Computed values

We ran rev-vdW-DF2 on Pb substituting for Nb in D022 NbPd3 (1 out of 9) and found that its density of states within about 0.4 eV of the Fermi level is 0.512 states/eV per atom. When MgRhIn2 (space group Cmcm, No. 63) is calculated with HSE, the density of states within about 0.2 eV of the Fermi level is 0.291 states/eV per atom.